Simulation summary

PuHCl [R-3m]
functional: HSE
calculated energy gap: 1.05 eV

Li2PbO3 [C2/c]
functional: GW (G0W0@r²SCAN)
calculated energy gap: 2.57 eV

Er₃B₅O₁₂ [Pmna, no. 53]
functional: r²SCAN
remark: 4f levels left out
calculated energy gap: 5.92 eV

cerium plutonium bromide (CePuBr₅) [P2₁/m, no. 11]
functional: HSE
calculated energy gap: 0.59 eV

BaPt2S4 [P21/m]
functional: GW (G0W0@r²SCAN)
calculated energy gap: 2.16 eV

Na4Al3Ge3O12Cl [P-43n]
functional: HSE
calculated energy gap: 6.00 eV

calcium bismuth telluride (CaBi₂Te₄) [R-3m, no. 166]
functional: HSE
calculated energy gap: 1.24 eV

cubic rubidium borohydride [F-43m, no. 216]
functional: HSE
calculated energy gap: 7.34 eV